Calculated properties

a lone Ag ad-atom on Ru(10-10) was studied in transition-state theory on PBEsol (remark: the same calculation in r2SCAN+rVV10 missed its lab check on barriers; only a scale, as the barrier is under 3 kT), where its surface-diffusion hop rate per path, lowest-barrier direction, 400 °C equals 2.1e+11 s⁻¹.
S adatom on bare WC(0001), W-terminated was studied in transition-state theory on r²SCAN+rVV10 (remark: this method missed its lab check on barriers), where its surface-diffusion hop rate per path, lowest-barrier direction, 25 °C equals 0.031 s⁻¹, its surface-diffusion hop rate per path, lowest-barrier direction, 100 °C equals 24 s⁻¹, its surface-diffusion hop rate per path, lowest-barrier direction, 250 °C equals 46000 s⁻¹ and its surface-diffusion hop rate per path, lowest-barrier direction, 400 °C equals 3e+06 s⁻¹.
a lone In ad-atom on Ta(110) was studied in transition-state theory on PBEsol with r²SCAN+rVV10's prefactor (remark: the same calculation in r2SCAN+rVV10 missed its lab check on barriers; only a scale, as the barrier is under 3 kT), where its surface-diffusion hop rate per path, lowest-barrier direction, 400 °C equals 1.6e+11 s⁻¹.
Within transition-state theory on r²SCAN+rVV10, a lone Sn ad-atom on Nb(110) (remark: this method missed its lab check on barriers) is found to have a surface-diffusion hop rate per path, lowest-barrier direction, 25 °C of 5.7e+07 s⁻¹, a surface-diffusion hop rate per path, lowest-barrier direction, 100 °C of 4.4e+08 s⁻¹, a surface-diffusion hop rate per path, lowest-barrier direction, 250 °C of 4.5e+09 s⁻¹ and a surface-diffusion hop rate per path, lowest-barrier direction, 400 °C of 1.6e+10 s⁻¹.
Within transition-state theory on PBEsol with r²SCAN+rVV10's prefactor, Hf₁/h-BN monolayer (single adatom) (remark: the same calculation in r2SCAN+rVV10 missed its lab check on barriers) is found to have a surface-diffusion hop rate per path, lowest-barrier direction, 25 °C of 1.3e+09 s⁻¹, a surface-diffusion hop rate per path, lowest-barrier direction, 100 °C of 5.6e+09 s⁻¹, a surface-diffusion hop rate per path, lowest-barrier direction, 250 °C of 3.1e+10 s⁻¹ and a surface-diffusion hop rate per path, lowest-barrier direction, 400 °C of 8e+10 s⁻¹.
Within transition-state theory on RPBE with r²SCAN+rVV10's prefactor, the Co monomer on Cu(100) with a quarter of the first-layer atoms replaced by Pt (remark: not checked against measurements; the added element's arrangement is assumed) is found to have a surface-diffusion hop rate per path, lowest-barrier direction, 25 °C of 14 s⁻¹, a surface-diffusion hop rate per path, lowest-barrier direction, 100 °C of 2700 s⁻¹, a surface-diffusion hop rate per path, lowest-barrier direction, 250 °C of 1.1e+06 s⁻¹ and a surface-diffusion hop rate per path, lowest-barrier direction, 400 °C of 3.2e+07 s⁻¹.
Within transition-state theory on RPBE with r²SCAN+rVV10's prefactor, the W monomer on Mo(110) with a quarter of the first-layer atoms replaced by Ru (remark: not checked against measurements; the added element's arrangement is assumed) is found to have a surface-diffusion hop rate per path, lowest-barrier direction, 25 °C of 1.1e-06 s⁻¹, a surface-diffusion hop rate per path, lowest-barrier direction, 100 °C of 0.0053 s⁻¹, a surface-diffusion hop rate per path, lowest-barrier direction, 250 °C of 81 s⁻¹ and a surface-diffusion hop rate per path, lowest-barrier direction, 400 °C of 17000 s⁻¹.
Within transition-state theory on RPBE with PBEsol's prefactor, an adsorbed Cu monomer on a pseudomorphic Ag double layer on Pt(111) (remark: not checked against measurements; the added element's arrangement is assumed; only a scale, as the barrier is under 3 kT) is found to have a surface-diffusion hop rate per path, lowest-barrier direction, 25 °C of 7.3e+11 s⁻¹, a surface-diffusion hop rate per path, lowest-barrier direction, 100 °C of 8.9e+11 s⁻¹, a surface-diffusion hop rate per path, lowest-barrier direction, 250 °C of 1.1e+12 s⁻¹ and a surface-diffusion hop rate per path, lowest-barrier direction, 400 °C of 1.3e+12 s⁻¹.
a lone Sn ad-atom on W(100) was studied in transition-state theory on PBEsol with r²SCAN+rVV10's prefactor (remark: the same calculation in r2SCAN+rVV10 missed its lab check on barriers), where its surface-diffusion hop rate per path, lowest-barrier direction, 25 °C equals 7.4e-09 s⁻¹, its surface-diffusion hop rate per path, lowest-barrier direction, 100 °C equals 0.00011 s⁻¹, its surface-diffusion hop rate per path, lowest-barrier direction, 250 °C equals 6.4 s⁻¹ and its surface-diffusion hop rate per path, lowest-barrier direction, 400 °C equals 2800 s⁻¹.
a lone Pb ad-atom on Fe(100) was studied in transition-state theory on r²SCAN+rVV10 with RPBE's prefactor (remark: this method missed its lab check on barriers), where its surface-diffusion hop rate per path, lowest-barrier direction, 25 °C equals 0.29 s⁻¹, its surface-diffusion hop rate per path, lowest-barrier direction, 100 °C equals 120 s⁻¹, its surface-diffusion hop rate per path, lowest-barrier direction, 250 °C equals 110000 s⁻¹ and its surface-diffusion hop rate per path, lowest-barrier direction, 400 °C equals 4.8e+06 s⁻¹.
a single Ag adatom on single-layer MoS<sub>2</sub> with its in-plane lattice constant expanded by 1.5% in both directions was studied in transition-state theory on HSE06//r²SCAN+rVV10 with r²SCAN+rVV10's prefactor (remark: the same calculation in r2SCAN+rVV10 missed its lab check on barriers; only a scale, as the barrier is under 3 kT), where its surface-diffusion hop rate per path, lowest-barrier direction, 25 °C equals 1.5e+11 s⁻¹, its surface-diffusion hop rate per path, lowest-barrier direction, 100 °C equals 2.2e+11 s⁻¹, its surface-diffusion hop rate per path, lowest-barrier direction, 250 °C equals 3.3e+11 s⁻¹ and its surface-diffusion hop rate per path, lowest-barrier direction, 400 °C equals 4.1e+11 s⁻¹.
Within transition-state theory on HSE06//r²SCAN+rVV10, a single Au adatom on single-layer WS<sub>2</sub> with its in-plane lattice constant expanded by 3% in both directions (remark: the same calculation in r2SCAN+rVV10 missed its lab check on barriers; the prefactor is assumed, and may be tenfold off) is found to have a surface-diffusion hop rate per path, lowest-barrier direction, 25 °C of 1.8e+11 s⁻¹.
Within transition-state theory on HSE06//r²SCAN+rVV10 with r²SCAN+rVV10's prefactor, a single H adatom on a MoSe<sub>2</sub> monolayer (remark: the same calculation in r2SCAN+rVV10 missed its lab check on barriers) is found to have a surface-diffusion hop rate per path, lowest-barrier direction, 25 °C of 1.8e-05 s⁻¹, a surface-diffusion hop rate per path, lowest-barrier direction, 100 °C of 0.075 s⁻¹, a surface-diffusion hop rate per path, lowest-barrier direction, 250 °C of 1000 s⁻¹ and a surface-diffusion hop rate per path, lowest-barrier direction, 400 °C of 210000 s⁻¹.
Within transition-state theory on r²SCAN+rVV10, one V adatom on Si(111):F (one F on each surface Si) (remark: this method missed its lab check on barriers; may depend on the cell and k-mesh; assumes that the spin changes freely along the path; an idealized termination) is found to have a surface-diffusion hop rate per path, lowest-barrier direction, 25 °C of 1.3e+10 s⁻¹, a surface-diffusion hop rate per path, lowest-barrier direction, 100 °C of 4.2e+10 s⁻¹ and a surface-diffusion hop rate per path, lowest-barrier direction, 250 °C of 1.6e+11 s⁻¹.
Within transition-state theory on HSE06//r²SCAN+rVV10 with r²SCAN+rVV10's prefactor, a lone Zn adatom on an octahedrally coordinated (1T) SnS<sub>2</sub> monolayer (remark: the same calculation in r2SCAN+rVV10 missed its lab check on barriers) is found to have a surface-diffusion hop rate per path, lowest-barrier direction, 25 °C of 5.8e-06 s⁻¹, a surface-diffusion hop rate per path, lowest-barrier direction, 100 °C of 0.024 s⁻¹, a surface-diffusion hop rate per path, lowest-barrier direction, 250 °C of 320 s⁻¹ and a surface-diffusion hop rate per path, lowest-barrier direction, 400 °C of 63000 s⁻¹.
Within transition-state theory on PBEsol, a lone Zn adatom on an octahedrally coordinated (1T) HfS<sub>2</sub> monolayer (remark: the same calculation in r2SCAN+rVV10 missed its lab check on barriers; the prefactor is assumed, and may be tenfold off) is found to have a surface-diffusion hop rate per path, lowest-barrier direction, 25 °C of 5e+10 s⁻¹ and a surface-diffusion hop rate per path, lowest-barrier direction, 100 °C of 1.6e+11 s⁻¹.